Fe6PtMn (P4/mmm) was studied in PBEsol, where its magnetic moment per atom equals 2.03 μB per atom.